compound	symmetry	case	theory	remark	result
In0.5Ga0.5P(001)-(2×2), H-covered	-	reaction Ga(C2H5)3(g) + H* → Ga(C2H5)2* + C2H6(g) (exchange with a surface group; the molecule's C atom bonds to the surface group's H atom, and the rest of the molecule stays on the surface) at a surface P atom, each dimer carrying one hydrogen atom, supercell area 1.28 nm²	transition-state theory on r²SCAN+rVV10	not checked against measurements; one random arrangement of the alloy	log10 k (s⁻¹) for barrier crossing from the adsorbed state, 400 °C 6.0; log10 k (s⁻¹) for barrier crossing from the adsorbed state, 550 °C 7.2; log10 k (s⁻¹) for barrier crossing from the adsorbed state, 700 °C 8.1
the reaction CH3OH* → CH2OH* + H* on Ir(111) precovered with 1.9 (Cp) per nm²	-	1.61 nm² cell	harmonic transition-state theory on r²SCAN+rVV10//rev-vdW-DF2	the same calculation in rev-vdW-DF2 missed its lab check on clean surfaces' barriers; the layer has a lower arrangement that the search missed	log10 k_f(200 °C) in s⁻¹ 5.8; log10 k_f(300 °C) in s⁻¹ 6.8; log10 k_f(400 °C) in s⁻¹ 7.5; log10 of the reverse rate coefficient in s⁻¹ per surface site at 300 °C, for unit coverages of the reacting species 4.2
HfO2/SiO2 on Si(110)	-	O vacancy (charge 0; 1.5 Å into the amorphous HfO2 from the SiO2/HfO2 interface nearest the channel's upper face; nearest its centre are Hf at 1.9 Å, Hf at 2.0 Å and Hf at 2.0 Å) in a stack	PBEsol on HSE06 geometries	atoms' shifts narrowly missed their lab check; one small model of the interface	initial-state Si 2p BE with the defect minus that without it, for one atom 3.4 Å from the defect center 0.13 eV; initial-state O 1s BE with the defect minus that without it, for one atom 3.6 Å from the defect center -0.14 eV; initial-state Hf 4f BE with the defect minus that without it, for one atom 3.8 Å from the defect center 0.00 eV; initial-state Si 2p BE with the defect minus that without it, for one atom 3.8 Å from the defect center 0.13 eV; initial-state O 1s BE with the defect minus that without it, for one atom 3.9 Å from the defect center -0.09 eV
pristine (101) facet of anatase TiO2	-	C atom (bonded to 3 H and O) of intact adsorbed SiMe3(OMe), surface concentration Γ = 0.86 nm⁻²	r²SCAN+rVV10	-	d(C–H) 1.09 angstrom; d(C–O) 1.45 angstrom; height relative to the topmost heavy atom of the surface before adsorption 2.0 angstrom
single tantalum adatom at an A-type step, with its square microfacet, on Pt(111)	-	-	PBEsol	the adatom is metastable, as it's lower once it enters or rearranges the surface	adatom energy at the step bottom relative to the terrace -1.766 eV
4H-SiC	P63mc	Ti on Si's site next to interstitial N, 4H polytype, charge -1, on the Si site with 4 C at 1.88 to 1.89 Å and the C site with 4 Si at 1.88 to 1.90 Å, atom: Ti with 1 N at 1.83 Å and 4 C at 2.03 to 2.10 Å, part of the defect	HSE06 ΔSCF on r²SCAN geometries	such values missed their lab check, which had only other elements	Ti 2p binding energy minus that of titanium substituting for silicon in charge state 0 -1.40 eV
Ru2Al3	I4/mmm	Fe migration by the vacancy mechanism, on Ru's site, paired with a vacancy of Ru, rich limits set by the pure elements or spontaneous vacancies, ignoring other compounds	optB86b-vdW on r²SCAN geometries	the same calculation in r2SCAN missed its lab check; an upper bound; diffusion in real samples may be far faster	diffusion activation energy at the equilibrium vacancy concentration under Ru-rich conditions 5.20 eV; diffusion activation energy at the equilibrium vacancy concentration under Al-rich conditions 3.53 eV
Ga-Zn-O in the amorphous phase (Ga:Zn at. ratio 1:5)	-	O atom (bonded to 1 Ga and 2 Zn; 3.20 Å from the defect) at an O vacancy with one H 2.1 Å away (charge -1; as H on metal; the missing O was bonded to 1 Ga and 2 Zn; the metals nearest to the vacant site are Ga at 1.4 Å, Zn at 1.7 Å, Zn at 1.7 Å, Zn at 2.9 Å and Ga at 3.2 Å)	LAK on r²SCAN geometries	such values missed their lab check; a learned potential made the glass; metals trap two of the electrons, and in HSE06 such forms are almost never as stable as charge +1	nuclear quadrupole coupling constant C_Q of ¹⁷O 4.80 MHz
C-doped antipolar Pbca Hf0.5Zr0.5O2 (3.12% of anion sites) with charge-compensating vacancies on 3.12% of the O sites	-	fully relaxed, single Hf16Zr16C2O60 SQS	PBEsol	not checked against measurements	ΔE vs. Pca2_1 -6.1 meV per formula unit
F⁻-induced Si–Ge bond scission in the SiGe model cluster SiH2(GeH3)-GeH3 in water	-	4 additional explicit water molecules, 1 M etchant, associative mechanism	ωB97M-V/SMD//B3LYP-D4	this method missed its lab check	Gibbs free energy of the product complex relative to the separated reactants at 25 °C -17.7 kJ/mol
5-atom copper nucleus on the clean α-MoO3(010) surface	-	best structure from the search, no reaction with the substrate	r²SCAN+rVV10	this method missed its lab check; an atom lies within the surface; includes a change of depth between the clusters	dissociation energy into adsorbed 3-atom and 2-atom clusters -0.31 eV
bare W(110)	-	Si atom (in ClSi; bonded to Cl, and to 4 W of the surface) of reacted SiCl2 (split into ClSi (on W) and Cl (on W)), coverage 0.88 per nm²	r²SCAN ΔSCF on r²SCAN+rVV10 geometries	not checked against measurements; other products may be lower	shift in Si 2p3/2 core ionisation energy (binding energy plus adsorbate-free surface work function) relative to silicon attached to 2 Cl in SiCl2 gas -5.04 eV; initial-state Si 2p3/2 binding energy shift (vs. Si bound to 2 Cl in gaseous SiCl2, work function of the adsorbate-free surface added) -1.13 eV; final-state (FS) term of the Si 2p3/2 CLS (ref. Si bound to 2 Cl in SiCl2 gas, adsorbate-free surface WF added) -3.91 eV